First-principles data

Calculations on CuGaSr2 [R3m] with HISS yield a density of states within about 0.2 eV of the Fermi level of 0.630 states/eV per atom and a mean Fermi velocity of 4.153 10⁵ m/s. With r²SCAN, we obtain for a (11-20)-oriented surface of Ba2Pt [R-3m] (11.3 Å film) a density of states within about 0.2 eV of the Fermi level of 0.630 states/eV per atom. Calculations on a (001)-oriented film of Fe5GeNi6 (about 10 Å thick (on the ordered crystal's own axes), with Co for the outermost Fe) with GAM yield a density of states within about 0.2 eV of the Fermi level of 0.999 states/eV per atom, a spin polarisation near the Fermi level of -70.81 % and a largest spin moment on one atom of 2.852 μB. With HSEsol, we obtain for CaCu2Zn2 [I4/mmm] a density of states within about 0.2 eV of the Fermi level of 0.385 states/eV per atom. With HSE06, we obtain for CaMg3Sr2 [P4/mmm] a density of states within about 0.2 eV of the Fermi level of 0.754 states/eV per atom. With HSE06, we obtain for a (101) film of Fe2Co4CGe2 (about 12 Å thick ({111} on the underlying cubic axes)) a density of states within about 0.2 eV of the Fermi level of 0.220 states/eV per atom, a spin polarisation near the Fermi level of 17.86 % and a largest spin moment on one atom of 2.874 μB. Calculations on a (1 1 0)-oriented surface of Bi2GaIn6 [C2/m] (9.3 Å film) with r2SCAN+D4+SOC yield a density of states within about 0.2 eV of the Fermi level of 0.419 states/eV per atom. Calculations on Rh5Ru4 [I4/mmm] with PBEsol yield a density of states within about 0.2 eV of the Fermi level of 0.935 states/eV per atom, a shear modulus (Hill average) of 198.7 GPa, a Young's modulus (Hill average) of 492.4 GPa, an elastic constant C11 of 598.0 GPa, an elastic constant C12 of 130.6 GPa and an elastic constant C13 of 215.5 GPa. Calculations on a (11-20)-oriented surface of Ni5Pd [P-6m2] (3.8 Å film) with HSE06 yield a density of states within about 0.2 eV of the Fermi level of 0.239 states/eV per atom, a spin polarisation near the Fermi level of 20.83 % and a largest spin moment on one atom of 1.260 μB. With LDA, we obtain for WRh [P4/mmm] a density of states within about 0.2 eV of the Fermi level of 0.502 states/eV per atom and a mean Fermi velocity of 7.161 10⁵ m/s. With WC, we obtain for the (010) surface of FePdSb4 [P21/c] (6.4 Å film) (remark: doubtful: the cells may differ in a second way, such as a distortion that only some of them made, so their differences needn't come from the stated change) a density of states within about 0.2 eV of the Fermi level of 0.600 states/eV per atom. Calculations on an isolated sheet of S2SeSn2Te [Pm] (2 layers) with r2SCAN+rVV10 yield a density of states within about 0.2 eV of the Fermi level of 0.086 states/eV per atom. Calculations on a (110)-oriented film of AuBi (about 10 Å thick, with Ag for the outermost Au) with HISS+SOC yield a density of states within about 0.2 eV of the Fermi level of 0.467 states/eV per atom. With PBEsol, we obtain for the (11-20) surface of Rh2Co3 [R-3m] (10.3 Å film) a density of states within about 0.2 eV of the Fermi level of 1.338 states/eV per atom, a spin polarisation near the Fermi level of -30.58 % and a largest spin moment on one atom of 1.996 μB. With HSE06, we obtain for AlCaCu2 [P63/mmc] a density of states within about 0.2 eV of the Fermi level of 0.348 states/eV per atom. Calculations on a (0 1 0)-oriented surface of Rh6Sc5Zr [Cmmm] (20.2 Å film) with v2-sregTM yield a density of states within about 0.2 eV of the Fermi level of 0.581 states/eV per atom.